4H-carborundum, B incorporated on the Si sublattice, 4H polytype, charge -1, C3v symmetry, local vibrational mode: the 3rd highest of 3, mostly of atoms other than the defect's B, in a phonon gap
functional: r2SCAN
kinetic energy distribution (KED) fraction for one carbon atom 1.79 Å from the defect's boron: 0.45
greater of the fractional contributions to the mode kinetic energy from the 2 C neighbours 1.77 Å away from the B of the defect: 0.10
mode KE fraction on one C at 1.77 Å from defect B (lower of 2 values): 0.07
mode kinetic energy fraction on the defect B: 0.06

amorphous In-Ga oxide (In:Ga = 3:1), In atom (bonded to 5 O; 3.20 Å from the defect) at an O vacancy holding one H (charge +1; as H on metal; the missing O was bonded to 4 In; nearest metals In at 2.0 Å, In at 2.4 Å, In at 2.5 Å, In at 2.6 Å and In at 3.2 Å)
functional: r2SCAN
remark: not checked against measurements; a learned potential made the glass; without the cell's charged background, about 0.2 eV higher per unit of positive charge; with the core hole its sign may differ
In 1s binding energy shift without final-state effects, relative to the In average in the defect-free film: 0.04 eV
initial-state ΔBE(In 1s) vs. the same atom without the defect: 0.00 eV

N vacancy with added F near the interface of Al2O3 on GaN(0001), d = 1.5 Å into GaN, interface 1: Ga-polar GaN(0001)/Al2O3
functional: HSE06
remark: one site in one model; this method missed its lab check
+2/0 trap level above the GaN valence band edge: 2.21 eV

inward diffusion of H at the Si-terminated MnP-type RhSi(011) surface, axes b < a < c, 1.3 H atoms/nm², from its most stable site on the surface to that up to 2.15 Å deep
functional: RPBE on rescaled rev-vdW-DF2 geometries
remark: not checked against measurements
overall electronic energy barrier (w/o ZPVE): 1.05 eV

single Mo atom on free-standing ML 1T-ZrS2 with a top-bottom S vacancy pair at the shortest possible separation
functional: HSE06+rVV10 on r2SCAN+rVV10 geometries
remark: not checked against measurements; may not be converged; the empty opening is metastable; a trap on the path costs more to leave; assumes that the spin changes freely
out-of-plane migration barrier through the layer from the landing site: 1.31 eV

Al (aluminium) (No. 225), interstitial N paired with F sitting off-centre in the Al vacancy, pair at 3.16 Å in a cell of 108 lattice sites, no bridging host atoms, 3 Al in the first shell of F, 3 in that of N
functional: PBEsol on rescaled r2SCAN geometries
remark: not checked against measurements; takes r2SCAN's k-mesh correction, which is too large for this functional; may include binding to the vacancy beside F; the interaction reaches far, so further shells and periodic images may matter
pair binding energy (positive when binding is favorable): -0.573 eV

bare W(110), MoCl5 adsorbed on a full inhibitor layer of aniline (bound by aniline → C6H6N* + ½ H2; 2.0 per nm²), 1.48 nm² cell, gas at 10 Pa
functional: transition-state theory on r2SCAN+rVV10
remark: not checked against measurements; with estimated vibrations
common logarithm of the fraction of sites occupied by the intact molecule at equilibrium at 400 °C, disregarding reactions: 0.0

amorphous SiOCN with 11 at.% H (Si40O40N18C10H14 model), one H2O molecule, transition state at the bottleneck of one cell, in a ring of 7 Si, 2 N and 5 O atoms, centered 1.33 Å from the nearest atom of the unperturbed glass, shortest contact H–O 1.40 Å
functional: r2SCAN+rVV10
remark: the glass is a bond-switching model; for the intact gas, which may also react with the glass
harmonic wavenumber ν̃ of the highest-frequency guest mode in a rigid glass matrix: 3490 cm^-1
harmonic vibrational frequency of the guest's 2nd highest mode with the glass atoms frozen: 2870 cm^-1
3rd highest harmonic normal-mode frequency of the gas species with the glass network fixed: 1660 cm^-1
4th highest harmonic normal-mode frequency of the gas species with the glass network fixed: 1050 cm^-1
5th highest harmonic normal-mode frequency of the gas species with the glass network fixed: 860 cm^-1
6th highest harmonic normal-mode frequency of the gas species with the glass network fixed: 620 cm^-1

α-cristobalite SiO2(101) with 4.9 single silanols per nm², band of the bend of CH bonded to two C and Hf (mixed with the rock of CH3 bonded to N; the 2nd highest in wavenumber of 5 such; 2 modes per cell) at the reacting site before the step O-Hf(C5H5)(NMe2)2* → O-HfH(C5H5)(NMe2)* + MeN=CH2 (earlier: HfCp(NMe2)3 binds at O-H and loses NMe2 as HNMe2), 1.6 nm² cell
functional: rev-vdW-DF2
remark: such values missed their lab check in r2SCAN+rVV10
harmonic band position averaged over modes with intensities as weights: 1057 cm^-1

HfZrO4 (hafnium zirconate) (No. 7), Mg incorporated on the Hf sublattice, total magnetic moment 1 μB for q = -1 and 0 μB for q = -2
functional: DD-r2SCAN
remark: one charge is never the lowest (negative U); such values missed their lab check
vertical PL energy, conduction band electron captured by the defect at q = -1: 3.32 eV

TaC (Fm-3m), dissolved Mn, rich limits set by the pure elements or spontaneous vacancies, ignoring other compounds
functional: RPBE on r2SCAN geometries
remark: not checked against measurements
Ta-rich equilibrium activation enthalpy of interstitial diffusion, with its most stable site as the zero of energy: 6.25 eV
C-rich equilibrium activation enthalpy of interstitial diffusion, with its most stable site as the zero of energy: 6.67 eV

a 5-atom Rh cluster on bare GaN(10-10), unreacted with the surface
functional: PBEsol
remark: the same calculation in r2SCAN+rVV10 missed its lab check; a larger cell may hold a lower, longer shape
energy of the heaped or upright form less the flat-lying form: 0.04 eV

gaseous tris(isopropylcyclopentadienyl)lanthanum (La(iPrCp)3), C atom (bonded to H and 3 C; one of 3 alike), isolated molecular species
functional: PBEsol ΔSCF on r2SCAN+rVV10 geometries
remark: its lab check passed, but lacked some of these elements
C 1s CEBE (vs. vacuum, calibrated to one measured line): 290.65 eV
XPS chemical shift of C 1s vs. C bonded to 4 H in CH4(g): -0.19 eV

amorphous Si3N4 with 4.3 NH2 and 4.3 NH per 100 Å² of surface, reaction C4H11N* → C4H8 + H2N* + H* at a full inhibitor layer of butylamine (bound by BuNH2 → C4H11N*; 1.7 per nm²), in-plane cell area 1.16 nm²
functional: r2SCAN+rVV10
remark: this method missed its lab check on layers' densities and losses; its edge-sharing tetrahedra may be unusually reactive; one patch of a glass that a learned potential made; other bonds change too; the initial surface has a lower form; the slab has a lower form
activation energy barrier: 1.23 eV
ΔE_r (products adsorbed on the surface): -0.57 eV
ΔE_r (gaseous product desorbed): -0.09 eV

aqueous half-reaction [SnCl2(H2O)4]²⁺ + 2 e⁻ ⇌ [SnCl2(H2O)2] + 2 H2O
functional: ωB97M-V/SMD//B3LYP-D4 with 12 explicit outer waters
remark: the method's mean absolute error on like measurements is 0.19 V
standard reduction potential vs. SHE: 0.09 V

unimolecular decomposition PdO(OH)⁻ → OH + PdO⁻ in vacuum
functional: ωB97M-V//ωB97X-D3(BJ)
remark: not checked against measurements
dissociation energy D_0: 3.83 eV